(101)-oriented α-cristobalite SiO₂ with surface concentrations of 2.4 × 10¹⁴ OSi(CH3)3/cm² and 2.4 × 10¹⁴ OH/cm², C atom (in a molecule with no bond to the surface; bonded to 3 H and O) of intact adsorbed Hf(MeCp)2Me(OMe), coverage 0.61 per nm² by r2SCAN ΔSCF on r2SCAN+rVV10 geometries (remark: its lab check passed, but had no case like this; one of several forms of this termination) => binding energy E_b of the carbon 1s level with respect to the vacuum level of the surface without adsorbates (calibrated to one measured line) 290.38 eV
bare Ti(0001), C atom (in C6H12NSi2; bonded to 3 H and Si; C-Si 1.86 Å) of reacted SiMe3(NHSiMe3) (split into C6H12NSi2 (on Ti) and 7 × H (on Ti)), coverage 0.84 per nm² by PBEsol ΔSCF on r2SCAN+rVV10 geometries (remark: its lab check passed, but had no case like this; other products may be lower; the hole is probably overscreened in this small cell; a charge-transfer final state, so the main line may lie higher) => C 1s BE (vs. E_F, one-point calibration to experiment) 284.76 eV
bare cubic TaN(100), distorted, C atom (bonded to 2 H, N and C; one of 4 alike) of intact adsorbed Zr(NEtMe)4, coverage 0.65 per nm² by RPBE ΔSCF on r2SCAN+rVV10 geometries (remark: its lab check passed, but had no case like this; the thin slab distorts; the surface is metastable, as it has a lower form; the slab is probably too thin, so it may be 0.4 eV off; the hole is probably overscreened in this small cell) => C 1s BE (vs. E_F, one-point calibration to experiment) 286.42 eV
bare diamond(100), with symmetric dimers (2×1), surface C atom (bonded to H and 3 C; 0.1 Å above the adsorbate-free surface's top heavy atom) beside reacted EtOH (split into C2H5O (on C) and H (on C)), coverage 0.99 per nm² by PBEsol ΔSCF on r2SCAN+rVV10 geometries (remark: other products may be lower) => binding energy E_b of the carbon 1s level with respect to the vacuum level of the surface without adsorbates (calibrated to one measured line) 290.51 eV, C 1s chemical shift referenced to the substrate's own C 1s line -0.55 eV